- cubic Sc2O3 (Ia-3), Hf migration by the vacancy mechanism, path: the lowest for long-range travel, on Sc's site, paired with a vacancy of Sc, charge -2: DFT (PBEsol) (remark: not checked against measurements) lowest principal value of the saddle's elastic dipole less the ground state's orientation average (positive if it expands the crystal) -16.6 eV, middle principal value of the saddle's elastic dipole less the ground state's orientation average (positive if it expands the crystal) -1.1 eV, highest principal value of the saddle's elastic dipole less the ground state's orientation average (positive if it expands the crystal) 4.5 eV